Within PBEsol, tetragonal Al12 Ga3 Zn1 (space group P4/mmm) (remark: doubtful) is found to have an electronic density of states near the Fermi level (within about 0.4 eV) of 0.428 states/eV per atom. A (110) slab of tetragonal Sc1 Y2 Zn1 (space group P4mm) (9.7 Å thick) was studied in r2SCAN+SOC, where its electronic density of states near the Fermi level (within about 0.2 eV) equals 1.399 states/eV per atom. Within r2SCAN, a neutral H_i center in monoclinic As1 La4 S2 Sn1 (space group P2/m) (32-atom simulation cell) is found to have a maximum atomic displacement in the host lattice of 0.163 Å. A (001) slab of cubic ruthenium monohydride (RuH) (space group Fm-3m) (11.9 Å thick) was studied in PBEsol, where its surface energy equals 2.04 J/m². B-vanadium pentoxide was studied in HSE06, where its calculated maximum gap around the Fermi energy equals 2.782 eV and its calculated energy separation between the highest filled and lowest empty states equals 2.782 eV. Experimentally, V2O5 (orthorhombic, Pmmn) has an optical gap of 2.2 eV (single crystal, optical absorption edge). Within r2SCAN, cubic In1 Pt1 V6 (space group Pm-3) is found to have an electronic density of states near the Fermi level (within about 0.4 eV) of 1.153 states/eV per atom. A neutral Ti_W center in trigonal P2 Ti1 W1 (space group P-3m1) (36-atom simulation cell) was studied in HSE06, where its electronic density of states near the Fermi level (within about 0.4 eV) equals 0.365 states/eV per atom. Within GW (G0W0@HSE06), H substituting for O (site 3 of 4) in CaAl2O4 (space group P21/m) (12.5% H) (remark: doubtful) is found to have a calculated energy separation between the highest filled and lowest empty states of 0.915 eV.